According to PBE, monoclinic YScLi2S4 [No. 12] (with the lattice vectors of Li2ScBiS4) has a hole mass (harmonic mean over directions) of 0.920 m_e.
At the LDA level, hexagonal AlN (aluminum nitride) [No. 194] shows a hole mass (harmonic mean over directions) of 1.808 m_e.